Simulation summary

| Compound | Case | Method | Remark | Thermochemical threshold energy at 0 K [eV] |
|---|---|---|---|---|
| gas-phase dissociative electron attachment e⁻ + (SiMeCl2)2 → CH3SiClSiCl2CH3 + Cl⁻ | parent molecule: 1,1,2,2-tetrachloro-1,2-dimethyldisilane | B2GP-PLYP-D3(BJ)//ωB97X-D3(BJ) | not checked against measurements | 1.15 |
| gas-phase ion-pair formation e⁻ + SiBr(NMe2) → SiBr⁺ + NMe2⁻ + e⁻ | - | B2GP-PLYP-D3(BJ)//ωB97X-D3(BJ) | not checked against measurements | 10.77 |
| gas-phase dissociative ionization e⁻ + MgH(OMe) → MgH + OCH3⁺ (rearranged) + 2 e⁻ | - | PBE0-D3(BJ)//ωB97X-D3(BJ) | not checked against measurements | 11.22 |
| the gas-phase ion-pair formation e⁻ + Sn(SiMe3)Cl3 → SnCl3⁻ + SiMe3⁺ + e⁻ | - | B2GP-PLYP-D3(BJ)//ωB97X-D3(BJ) | not checked against measurements | 5.23 |
| gas-phase dissociative electron attachment e⁻ + Mo(CO)(PMe3) → Mo(CO)⁻ + PMe3 | - | PBE0-D3(BJ)//ωB97X-D3(BJ) | not checked against measurements; a ground state's spin is unsure | 0.93 |
| gas-phase ion-pair formation e⁻ + InMe2(NH2) → InMe(NH2)⁺ + CH3⁻ + e⁻ | - | ωB97M-V//ωB97X-D3(BJ) | not checked against measurements | 8.92 |
| gas-phase dissociative ionization e⁻ + Fe(acac)2 → Fe(acac) + acac⁺ (rearranged) + 2 e⁻ | acac: acetylacetonato | r2SCAN-D4//ωB97X-D3(BJ) | not checked against measurements; a ground state's spin is unsure | 13.33 |
| gas-phase dissociative ionization e⁻ + ZnEt2(NCMe) → ZnEt2 + MeCN⁺ + 2 e⁻ | NCMe: acetonitrile | r2SCAN-D4//ωB97X-D3(BJ) | not checked against measurements | 11.89 |